Computed values

neutral Be atom interacting with a neutral In atom in vacuum, lowest electronic state found, relative to the separate atoms
functional: scalar-relativistic r2SCAN
remark: not checked against measurements
interaction energy (0.9 Å apart): 61.97 eV
interaction energy (1 Å apart): 40.37 eV
interaction energy (1.1 Å apart): 27.04 eV
interaction energy (1.2 Å apart): 18.42 eV
interaction energy (1.3 Å apart): 12.62 eV
interaction energy (1.4 Å apart): 8.592 eV

hydroxylated monoclinic ZrO2(001), with 7.5 bridging OH per nm², reaction O-H* + Zr(NMe2)4 → O-Zr(NMe2)3* + HNMe2 (first ligand exchange), 1.07 nm² cell
functional: ωB97M-V//r2SCAN+rVV10
remark: not checked against measurements; other bonds change too
reaction energy (from the separated reactants to the separated products): -3.05 eV
reaction energy (from the separated reactants to the adsorbed products, before desorption): -3.05 eV

the aqueous cleavage of the Al-O bond of [Al(OH)3-OSi(OH)3]⁻ (a cluster model of a silicate of Al) by H2O2 (keeping its O-O bond), 3 further explicit waters, etchant at 1 mol/L, a path on which the metal first binds the new group
functional: ωB97M-V/C-PCM//B3LYP-D4
remark: this method missed its lab check; the change with temperature is unreliable; the metal has fewer neighbors than in many solids, so may react far more easily than its film; the metal may hold too few waters; ωB97M-V's barriers on metals are below measured ones; forms with a further bridge, which can be much lower, were left out
log10 of the Eyring rate per bond in s⁻¹ (80 °C, 1 mol/L of etchant): -0.3

amorphous TiO2 film surface with an areal OH density of 4.1/nm², reaction Ru(C6H6)(chd) → Ru(C6H6)* + chd (Ru(C6H6)(chd) = (benzene)(1,3-cyclohexadiene)ruthenium), 1.46 nm² cell, gas at 10 Pa
functional: transition-state theory on HSE06-D3(BJ)//r2SCAN+rVV10
remark: r2SCAN+rVV10 missed its lab check on sticking probabilities; a higher saddle may lie on the way; a lower path may exist; an upper limit; its electronic state is in doubt; one patch of a glass that a learned potential made; with estimated vibrations
log10 of the rate constant of the reaction from the adsorbed state in s⁻¹ (250 °C): -2.0

N_O in amorphous In-Zn oxide (In:Zn = 1:5), charge +1, as N bonded to an O, with O bonded to Zn at 2.03 Å, Zn at 2.04 Å, Zn at 2.17 Å, and N bonded to Zn at 2.02 Å, Zn at 2.07 Å, Zn at 2.14 Å, In at 2.49 Å
functional: DFT (r2SCAN)
remark: a learned potential made the glass
O-N bond length: 1.628 Å
highest harmonic wavenumber of the defect's atoms, with the host held: 604 cm-1
Bader charge of that O: -0.94 e
Bader charge of that N: -0.91 e

InGaZnO4 in P2/m, Al on Ga's site next to Si on Ga's site, Ga and Zn ordered in rows, charge +1, C1 but nearly Cs symmetry, local vibrational mode: the highest of 6, mainly a stretch of O-Si
functional: RPBE at r2SCAN's lattice
remark: its lab check passed, but had no case like this
harmonic wavenumber: 895 cm-1

polar orthorhombic (Pca21) Hf0.5Zr0.5O2, (001) film at +3% biaxial strain, one quasi-random Hf16Zr16O64 cell, uniform polarization reversal through the tetragonal structure
functional: DFT-LDA
remark: not checked against measurements; the tetragonal structure is no minimum here, so the path may pass by others
spontaneous polarization (half the charge switched along c): 46.6 μC/cm²

amorphous In-Ga-O with In:Ga = 1:1, O atom (bonded to 2 In and 2 Ga; 3.35 Å from the defect) at interstitial H (charge +1; as a hydroxyl; nearest metals In at 2.7 Å, In at 2.7 Å, In at 2.7 Å, Ga at 3.0 Å and In at 3.3 Å)
functional: HSE06 on r2SCAN geometries
remark: such values missed their lab check; a learned potential made the glass
quadrupole coupling C_Q of ¹⁷O: -1.17 MHz

aqueous HF etch reaction that breaks the In-O bond of [In(OH)3-OSi(OH)3]⁻ (In-silicate model cluster), 3 further explicit waters, etchant at 1 mol/L, a path on which the metal first binds the new group
functional: r2SCAN-D4/SMD//B3LYP-D4
remark: this method missed its lab check; the change with temperature is unreliable; the metal has fewer neighbors than in many solids, so may react far more easily than its film; the metal may hold too few waters; ωB97M-V's barriers on metals are below measured ones; forms with a further bridge, which can be much lower, were left out
log10 of the Eyring rate per bond in s⁻¹ (80 °C, 1 mol/L of etchant): 7.8

amorphous In-Ga-Zn-O (In:Ga:Zn = 2:1:1), O atom (bonded to 2 In and 1 Ga; 3.18 Å from the defect) at an O vacancy holding one H (charge +1; as H on metal; the missing O was bonded to 2 In and 2 Zn; nearest metals Zn at 1.8 Å, Zn at 2.0 Å, In at 2.3 Å, In at 2.6 Å and Ga at 3.4 Å)
functional: LAK on r2SCAN geometries
remark: such values missed their lab check; a learned potential made the glass
quadrupole coupling C_Q of ¹⁷O: 5.15 MHz

a free-standing (001) film of 8 cation layers cut from monoclinic (P21/c) HfO2, with 2 × (O replaced by 2 F) on each face per 26 Å² cell
functional: one-shot HSE06 on r2SCAN+rVV10 orbitals and geometries
remark: not checked against measurements
surface energy (mean of both faces, relative to the crystal and free HF and H2O at 0 K): -0.96 J/m2
energy relative to the bulk monoclinic (P21/c) phase and free HF and H2O at 0 K: -197.6 meV per cation
energy change from the bare film (per O replaced by 2 F, taking up HF and giving off H2O, negative if favorable): -2.124 eV
change in ionisation energy from the bare film (from the bulk band edge, mean of both faces): 1.73 eV

reaction Ir(acac)* + O* → Ir* + CH3C(O)2CHC(CH3)O* on Ir(211), acac: acetylacetonate
functional: harmonic transition-state theory on RPBE//rev-vdW-DF2
remark: the barrier may be too low, as DFT didn't follow the whole path; only an estimate, as no saddle converged
log10 of the forward rate constant in s⁻¹ (200 °C, per site at unit coverages): -3.5
log10 of the forward rate constant in s⁻¹ (300 °C, per site at unit coverages): -0.5
log10 of the forward rate constant in s⁻¹ (400 °C, per site at unit coverages): 1.6
log10 of the backward rate constant in s⁻¹ (300 °C, per site at unit coverages): 11.2